Simulation summary

Pd1 Te1 Y2 (No. 63) / r2SCAN+rVV10 / 4d orbital population per Y atom (occupied states) 2.0 / centre of gravity of the occupied Y 4d states with respect to the Fermi energy -2.49 eV / 4d orbital population per Pd atom (occupied states) 9.3 / centre of gravity of the occupied Pd 4d states with respect to the Fermi energy -3.38 eV / 5s orbital population per Te atom (occupied states) 1.6 / centre of gravity of the occupied Te 5s states with respect to the Fermi energy -12.34 eV
C6H12F6O8S4Sr (No. 15) / r2SCAN+rVV10 / 1s orbital population per H atom (occupied states) 0.6 / H 1s-band center vs. VBM (occupied states) -4.77 eV / 2p orbital population per C atom (occupied states) 2.8 / C 2p-band center vs. VBM (occupied states) -5.07 eV / 2p orbital population per O atom (occupied states) 4.9 / O 2p-band center vs. VBM (occupied states) -3.04 eV
Ca2 Ni2 Sn3 (No. 12) / DFT (r2SCAN) / 3d orbital population per Ni atom (occupied states) 9.0 / centre of gravity of the occupied Ni 3d states with respect to the Fermi energy -1.82 eV / 5s orbital population per Sn atom (occupied states) 1.5 / centre of gravity of the occupied Sn 5s states with respect to the Fermi energy -7.68 eV / 5p orbital population per Sn atom (occupied states) 3.2 / centre of gravity of the occupied Sn 5p states with respect to the Fermi energy -3.11 eV
Cl11 K1 Nb2 (No. 2) / r2SCAN+rVV10 / 3p orbital population per K atom (occupied states) 6.0 / K 3p-band center vs. VBM (occupied states) -11.51 eV / 4d orbital population per Nb atom (occupied states) 3.5 / 3p orbital population per Cl atom (occupied states) 5.3 / Cl 3p-band center vs. VBM (occupied states) -1.71 eV
La4 P6 Rh7 (No. 229) / DFT (r2SCAN) / 5d orbital population per La atom (occupied states) 2.2 / centre of gravity of the occupied La 5d states with respect to the Fermi energy -3.61 eV / 4f orbital population per La atom (occupied states) 0.2 / centre of gravity of the occupied La 4f states with respect to the Fermi energy -2.83 eV / 4d orbital population per Rh atom (occupied states) 8.2 / centre of gravity of the occupied Rh 4d states with respect to the Fermi energy -3.05 eV
Ag1 Pd3 Te1 (No. 11) / DFT (r2SCAN) / 4d orbital population per Pd atom (occupied states) 9.4 / centre of gravity of the occupied Pd 4d states with respect to the Fermi energy -2.65 eV / 4d orbital population per Ag atom (occupied states) 9.9 / centre of gravity of the occupied Ag 4d states with respect to the Fermi energy -4.49 eV / 5s orbital population per Te atom (occupied states) 1.8 / centre of gravity of the occupied Te 5s states with respect to the Fermi energy -12.49 eV
Cs3W2Cl9 (P63/mmc) / r2SCAN+U+rVV10 / 5p orbital population per Cs atom (occupied states) 6.0 / Cs 5p-band center vs. VBM (occupied states) -6.99 eV / 5d orbital population per W atom (occupied states) 4.5 / W 5d-band center vs. VBM (occupied states) -2.68 eV / 3p orbital population per Cl atom (occupied states) 5.5 / Cl 3p-band center vs. VBM (occupied states) -2.71 eV
Co11 Ga5 Mn4 (No. 166) / DFT (r2SCAN) / 4p orbital population per Ga atom (occupied states) 2.8 / centre of gravity of the occupied Ga 4p states with respect to the Fermi energy -3.83 eV
B4 Re1 U1 (No. 55) / DFT (r2SCAN) / 6d orbital population per U atom (occupied states) 2.7 / centre of gravity of the occupied U 6d states with respect to the Fermi energy -4.68 eV / 5f orbital population per U atom (occupied states) 2.8 / centre of gravity of the occupied U 5f states with respect to the Fermi energy -1.22 eV / 5d orbital population per Re atom (occupied states) 5.6 / centre of gravity of the occupied Re 5d states with respect to the Fermi energy -3.56 eV
As2 O2 Ti1 Y2 Zn1 (No. 115) / DFT (r2SCAN) / 4d orbital population per Y atom (occupied states) 1.4 / centre of gravity of the occupied Y 4d states with respect to the Fermi energy -5.05 eV / 3d orbital population per Ti atom (occupied states) 3.0 / centre of gravity of the occupied Ti 3d states with respect to the Fermi energy -2.17 eV / 3d orbital population per Zn atom (occupied states) 9.9 / centre of gravity of the occupied Zn 3d states with respect to the Fermi energy -8.35 eV
Ga1 Pd2 Sb1 (No. 14) / DFT (r2SCAN) / 4d orbital population per Pd atom (occupied states) 9.3 / centre of gravity of the occupied Pd 4d states with respect to the Fermi energy -3.70 eV / 4s orbital population per Ga atom (occupied states) 1.2 / centre of gravity of the occupied Ga 4s states with respect to the Fermi energy -6.72 eV / 4p orbital population per Ga atom (occupied states) 2.0 / centre of gravity of the occupied Ga 4p states with respect to the Fermi energy -3.71 eV
Ag1 At6 Cs2 Y1 (No. 225) / r2SCAN+rVV10 / 5p orbital population per Cs atom (occupied states) 6.0 / Cs 5p-band center vs. VBM (occupied states) -8.00 eV / 4d orbital population per Y atom (occupied states) 1.8 / Y 4d-band center vs. VBM (occupied states) -2.12 eV / 4d orbital population per Ag atom (occupied states) 9.9 / Ag 4d-band center vs. VBM (occupied states) -3.08 eV
La3Ni4Al4 (I-43m) / DFT (r2SCAN) / 3p orbital population per Al atom (occupied states) 2.2 / centre of gravity of the occupied Al 3p states with respect to the Fermi energy -2.31 eV
Ag1 Au1 La1 (No. 51) / DFT (r2SCAN) / 5d orbital population per Au atom (occupied states) 9.6 / centre of gravity of the occupied Au 5d states with respect to the Fermi energy -4.83 eV
Cr1 Li1 O2 (No. 227) / r2SCAN+U / 3d orbital population per Cr atom (occupied states) 4.1 / Cr 3d-band center vs. VBM (occupied states) -2.36 eV / 2p orbital population per O atom (occupied states) 5.1 / O 2p-band center vs. VBM (occupied states) -3.64 eV
Fe5Pd6Pt (Immm) / DFT (r2SCAN) / 3d orbital population per Fe atom (occupied states) 6.5 / centre of gravity of the occupied Fe 3d states with respect to the Fermi energy -3.43 eV / 4d orbital population per Pd atom (occupied states) 9.3 / centre of gravity of the occupied Pd 4d states with respect to the Fermi energy -3.43 eV / 5d orbital population per Pt atom (occupied states) 9.1 / centre of gravity of the occupied Pt 5d states with respect to the Fermi energy -3.34 eV
Br2 Ce1 Ge1 Pr1 (No. 156) / r2SCAN+rVV10 / 4s orbital population per Ge atom (occupied states) 1.4 / Ge 4s-band center vs. VBM (occupied states) -7.42 eV / 4p orbital population per Ge atom (occupied states) 3.1 / Ge 4p-band center vs. VBM (occupied states) -1.09 eV / 4p orbital population per Br atom (occupied states) 5.3 / Br 4p-band center vs. VBM (occupied states) -4.32 eV
AuSO4 (P-1) / r2SCAN+rVV10 / 5d orbital population per Au atom (occupied states) 9.2 / Au 5d-band center vs. VBM (occupied states) -2.98 eV / 3p orbital population per S atom (occupied states) 1.3 / S 3p-band center vs. VBM (occupied states) -7.95 eV / 2p orbital population per O atom (occupied states) 4.8 / O 2p-band center vs. VBM (occupied states) -4.96 eV
Ag4 Al3 La2 Mg1 (No. 115) / DFT (r2SCAN) / 3p orbital population per Al atom (occupied states) 2.6 / centre of gravity of the occupied Al 3p states with respect to the Fermi energy -2.09 eV
Al2 Cu2 Hf2 Ni1 Rh1 (No. 115) / DFT (r2SCAN) / 3d orbital population per Cu atom (occupied states) 9.7 / centre of gravity of the occupied Cu 3d states with respect to the Fermi energy -3.67 eV / 3p orbital population per Al atom (occupied states) 2.6 / centre of gravity of the occupied Al 3p states with respect to the Fermi energy -3.32 eV
Y3RhIr2In2Ge (Amm2) / DFT (r2SCAN) / 4p orbital population per Ge atom (occupied states) 2.8 / centre of gravity of the occupied Ge 4p states with respect to the Fermi energy -3.37 eV
Na2 O3 Se1 (No. 14) / DFT (r2SCAN) / 4p orbital population per Se atom (occupied states) 2.1 / Se 4p-band center vs. VBM (occupied states) -4.65 eV / 2p orbital population per O atom (occupied states) 5.0 / O 2p-band center vs. VBM (occupied states) -2.35 eV
Ba6 Ca2 Sr3 (No. 12) / DFT (r2SCAN) / 5p orbital population per Ba atom (occupied states) 6.0 / centre of gravity of the occupied Ba 5p states with respect to the Fermi energy -14.65 eV
C20H12F4N2 (No. 14) / r2SCAN+rVV10 / 2p orbital population per C atom (occupied states) 2.7 / C 2p-band center vs. VBM (occupied states) -5.12 eV / 1s orbital population per H atom (occupied states) 0.7 / H 1s-band center vs. VBM (occupied states) -5.99 eV / 2p orbital population per N atom (occupied states) 3.5 / N 2p-band center vs. VBM (occupied states) -3.70 eV